First-principles data

[r2SCAN] Bi12RuO20 (No. 197): highest frozen-ion linear electro-optic coefficient = 2.38 pm/V, refractive index = 2.538
[r²SCAN and r²SCAN+rVV10] C2H12N6O8S2Zn (No. 122): highest frozen-ion linear electro-optic coefficient = 0.66 pm/V
[r2SCAN] CaMgSnF6 (No. 149): highest frozen-ion linear electro-optic coefficient = 0.36 pm/V
[r2SCAN] strontium tantalum oxynitride (SrTaO2N) (No. 46): highest frozen-ion linear electro-optic coefficient = 1.34 pm/V
[r2SCAN] Sr4Al6O12(SO4) (I-43m): highest frozen-ion linear electro-optic coefficient = 0.33 pm/V, refractive index = 1.589
[r2SCAN] bismuth niobate (BiNbO4) (No. 36): highest frozen-ion linear electro-optic coefficient = 2.16 pm/V
[r2SCAN] BaGa2O(BO3)2 (No. 155): highest frozen-ion linear electro-optic coefficient = 1.18 pm/V